We ran r2SCAN+rVV10 on Li2Ga7 (space group C2/m) and found that its elastic shear modulus is 45 GPa and its Young's modulus (Y) is 107 GPa.
When Bi11In20MoSe48 (space group P1) is calculated with r2SCAN+rVV10, the V/N is 28.3 Å3/atom.
We ran r2SCAN on LiDyW2O8 (space group P2/c) (remark: 4f moments left out) and found that its magnetic moment is 0.00 μ_B/atom.
When the (0001) facet of hcp Ni is calculated with r2SCAN, the surface formation energy is 2.04 J/m2. In experiments on Ni (fcc, Fm-3m), the mean surface energy is 2.27 J/m² (value for 0 K).
When monoclinic WCrO$_{4}$ (space group #12) is calculated with r2SCAN, the elastic shear modulus is 129 GPa and the Young's modulus (Y) is 332 GPa.
We ran r2SCAN on cubic Hf$_{3}$N$_{4}$ and found that its ρ$_{calc}$ is 13.02 g/cm3, its energy above the lowest-energy combination of other phases is 87 meV atom⁻¹ and its cohesive energy of the solid is 7.25 eV atom⁻¹. As measured, it has a density of 13.06 g/cm³ (cubic (c-Hf3N4)).
When Mn4Ni15Ga (space group P4/mmm) is calculated with r2SCAN, the elastic shear modulus is 97 GPa and the Young's modulus (Y) is 250 GPa.
We ran r2SCAN on triclinic Hf$_{4}$Sc$_{10}$MgO$_{24}$ (space group #2) (spin-paired calculation) and found that its ρ$_{calc}$ is 5.74 g/cm3 and its cohesive energy of the solid is 7.23 eV atom⁻¹.
When orthorhombic Ti$_{2}$CaO$_{5}$ (space group #59) is calculated with PBEsol, the V/N is 12.7 Å3/atom.
When cubic CdAgSb (space group #216) is calculated with r2SCAN+rVV10, the calculated band gap is 0.00 eV.
When the (0001) facet of rhombohedral Sb$_{4}$As$_{3}$ (space group #166) is calculated with r2SCAN+rVV10, the WF is 4.18 eV.
We ran r2SCAN on Np2Ni3P4 (space group P-4m2) and found that its maximum magnetic moment on an individual atom is 3.51 Bohr magnetons, its saturation magnetisation μ_0M_s is 0.00 T, its absolute spin polarisation at the Fermi level is 0.00 % and its energy of the lowest non-ferromagnetic order relative to the ferromagnetic state is -130 meV per magnetic atom.
When RaSr23Zr4O32 (space group Cmmm) is calculated with r2SCAN, the magnetic moment is 0.00 μ_B/atom.
When Al2Si2O7 (space group C2/c) is calculated with r2SCAN0, the magnetic moment is 0.00 μ_B/atom.
When interstitial Na in InAsSe (space group Pnma) is calculated with a hydrogen-like model (on r2SCAN+rVV10's band mass) (remark: a hydrogen-like estimate), the depth of the defect donor level below the conduction band edge (DD-RSH-CAM functional) is 0.02 eV and the deepest defect level from the nearest band edge (DD-RSH-CAM) is 0.02 eV.
We ran r2SCAN on the (01$\bar{1}$5) facet of rhombohedral TiHf$_{2}$N$_{2}$ (space group #166) and found that its WF is 3.56 eV.
We ran r2SCAN+rVV10 on monoclinic Ga$_{2}$InSb$_{3}$ (space group #9) and found that its incompressibility is 52 GPa.
We ran r2SCAN on monoclinic ZnCa$_{4}$O$_{5}$ (space group #12) and found that its hole self-trapping energy is 0.55 eV and its separation between the STH level and the top of the valence band is 1.57 eV.
When cubic Zn$_{7}$Mo (space group #225) is calculated with PBEsol, the ρ$_{calc}$ is 8.16 g/cm3, the energy above the lowest-energy combination of other phases is 13 meV atom⁻¹ and the D(E$_{F}$) is 0.31 per eV per atom.
When Y2Si3O3N4 (space group P-421m) is calculated with HSE06, the magnetic moment is 0.00 μ_B/atom.
We ran r2SCAN on BaZr(BO3)2 (space group R-3c) and found that its calculated band gap is 4.85 eV.
When monoclinic Sc$_{6}$AsS$_{5}$ (space group #12) is calculated with r2SCAN, the elongation of the Wulff shape is 1, the particle flatness (Wulff model) is 1.001, the Wulff-shape surface energy Σγ_hkl A$_{hkl}$/ΣA_hkl is 0.65 J/m2, the E$_{f}$ of a 5 nm nanoparticle is -1.920 eV atom⁻¹ and the sphericity of the equilibrium crystal shape is 0.81.
We ran r2SCAN on the (11$\bar{2}$6) facet of rhombohedral Al$_{7}$Cu$_{2}$Ca$_{3}$ (space group #166) and found that its surface formation energy is 1.08 J/m2.
When rhombohedral TmOCl (space group #166) is calculated with vdW-DF3-opt2, the ρ$_{calc}$ is 6.65 g/cm3 and the energy above the lowest-energy combination of other phases is -111 meV atom⁻¹.